Simulation summary

Niobium replacing zirconium in Zr₂HfN₃ (No. 164) (1 out of 8) was studied in WC (remark: doubtful: it includes the strain energy of another functional's geometry), where its substitution energy equals 1.58 eV. Within HSEsol, the delafossite InAgO₂(11-20) surface (8.2 Å thick layer) is found to have an electron affinity of 4.13 eV. the CuLaOSe(1 0 0) surface (No. 129) (4.0 Å thick layer) was studied in HSE06, where its calculated E_gap equals 2.08 eV. In experiments on bulk CuLaOSe (ZrCuSiAs type, P4/nmm), the band gap is 2.8 eV. The (100) surface of CsKH2F4 (I422) (5.9 Å film) was studied in PBE+D3(BJ) (remark: doubtful: the cells may differ in a second way, such as a distortion that only some of them made, so their differences needn't come from the stated change), where its E_vac − E_VBM equals 7.72 eV. Within PET-OMat-S (machine-learned potential), InAuSeTe (No. 160) is found to have a VRH shear modulus G of 8.99 GPa, an isotropic Young's modulus in the Voigt–Reuss–Hill (VRH) scheme of 24.96 GPa, a C11 of 64.04 GPa, a C12 of 48.42 GPa, a C13 of 17.28 GPa and a C33 of 52.04 GPa. Within r2SCAN, the WZnO₄(0 0 1) surface (No. 13) (12.3 Å thick layer) is found to have a surface energy γ of 1.22 J/m². Within rev-vdW-DF2, CrWTe₄ (No. 187) is found to have a lattice constant a of 3.580 Å and a unit-cell parameter c of 13.80 Å. GeSi₅ (No. 12) was studied in LDA, where its lattice constant a equals 14.30 Å, its b-axis length equals 3.831 Å, its unit-cell parameter c equals 9.169 Å, its ρ equals 2.932 g/cm^3, its nearest-neighbor distance averaged over all atoms equals 2.342 Å and its cell angle beta (conventional cell) equals 106.0 deg. Iron replacing tungsten in 2H-WSe₂ (biaxial ε_∥ = +4.5% on (0001), 12.5% Fe) was studied in r2SCAN+rVV10 (remark: doubtful: the moment doesn't fit the electron count, so bands are partly filled on this k-mesh), where its M_tot per cell equals 2.297 μB and its max. atomic spin moment m_s equals 2.781 μB. ordered Sn₀.₂Si₀.₈C (No. 8) was studied in PET-OMAD-S (machine-learned potential), where its compression modulus equals 193 GPa. GaCuSSe (No. 156) was studied in PBE, where its D(E) averaged from about 0.4 eV below to about 0.4 eV above E_F equals 0.263 states/eV per atom. Within LDA, MnAsO₃ (No. 160) is found to have a D(E) averaged from about 0.4 eV below to about 0.4 eV above E_F of 0.215 states/eV per atom, a spin polarization P close to the Fermi level of 27.33 % and a max. atomic spin moment m_s of 3.526 μB. the fcc Ca(1 1 0) surface (11.7 Å thick layer) was studied in PBEsol, where its D(E) averaged from about 0.2 eV below to about 0.2 eV above E_F equals 1.475 states/eV per atom. NbTaN (No. 156) was studied in SevenNet-0 (machine-learned potential), where its compression modulus equals 257 GPa. Within HSE06@PBE, GaB₅As₆ (No. 8) is found to have a calculated E_gap of 1.15 eV. Within PBEsol, SnSi₂Ge₃ (No. 156) is found to have a mean atomic volume of 23.7 Å3/atom. the ordered GaP₀.₅As₀.₅(11-20) surface (No. 160) (7.8 Å thick layer) was studied in r2SCAN, where its calculated direct band gap equals 1.847 eV. Measurements on GaP0.5As0.5 (alloy, F-43m) find a smallest direct gap of 2.04 eV (polycrystal, 1e+17 carriers per cm³, 300 K, electroreflectance). ordered InSb₀.₇₅P₀.₂₅ (No. 215) was studied in MACE-MPA-0+D3(BJ) (machine-learned potential), where its mean atomic volume equals 32.3 Å3/atom. the NiPtSi₂(1 0 0) surface (No. 31) (3.5 Å thick layer) was studied in PBE, where its nearest-neighbor distance averaged over all atoms equals 2.248 Å, its geometric slab thickness excluding atomic radii equals 1.781 Å and its shortest interatomic distance d_min equals 2.201 Å. Neutral antisite aluminum on the tantalum sublattice (site 1 of 3) in Al₂Ta₃TiC₂ (No. 156) (calculated in a cell of 32 atoms) was studied in r2SCAN, where its D(E) averaged from about 0.4 eV below to about 0.4 eV above E_F equals 0.316 states/eV per atom. Within PBE+D3(BJ), a sheet of MoReS4 (C2/m) (1 layer) is found to have a cleavage energy of 0.59 J/m². The (10-11) surface of corundum (Al₂O₃) (6.0 Å thick layer) was studied in SevenNet-l3i5 (machine-learned potential), where its surface energy γ equals 1.12 J/m². As measured, Al2O3 (R-3c) has a mean surface energy of 1 J/m² (from equilibrium with liquid nickel, sessile drop). Within PBE+D3(BJ), an atomically thin sheet of β-GaSe (3-layer) is found to have an E_vac − E_VBM of 5.30 eV. Experimentally, GaSe (phase not stated) has an ionisation energy of 5.4 eV. Ag substituting for Cd in CdB2HfO6 (R-3) (1 in 4) was studied in PBE, where its M_tot per cell equals 1 μB and its max. atomic spin moment m_s equals 0.424 μB. Within r2SCAN, a neutral thorium vacancy in ThSiS (No. 139) (calculated in a cell of 30 atoms) is found to have a D(E) averaged from about 0.4 eV below to about 0.4 eV above E_F of 0.264 states/eV per atom. ScAl5In2N8 (P2/m) was studied in PBEsol, where its electron band mass equals 0.50 m_e. Within PBE, a sheet of BiSbSe2I2 (Pmc21) (1 layer) is found to have an electron affinity of 4.47 eV. the PbMg(1 0 0) surface (No. 51) (13.3 Å thick layer) was studied in PBE+D3(BJ) (remark: doubtful), where its D(E) averaged from about 0.2 eV below to about 0.2 eV above E_F equals 0.389 states/eV per atom. the ordered NbAs₀.₅P₀.₅(1 0 0) surface (No. 44) (10.1 Å thick layer) was studied in PBE, where its D(E) averaged from about 0.2 eV below to about 0.2 eV above E_F equals 0.590 states/eV per atom. the NbZrTa₂HfC₅(0 1 0) surface (No. 44) (9.0 Å thick layer) was studied in PBEsol, where its D(E) averaged from about 0.2 eV below to about 0.2 eV above E_F equals 0.250 states/eV per atom. Within PBEsol, a neutral palladium vacancy in AuPd (No. 166) (Au-rich case, periodic cell with 32 atoms) is found to have a formation enthalpy of 1.26 eV. the ThGeTe(1 0 0) surface (No. 139) (4.2 Å thick layer) was studied in r2SCAN (remark: doubtful: the cells may differ in a second way, such as a distortion that only some of them made, so their differences needn't come from the stated change), where its surface energy γ equals 0.83 J/m².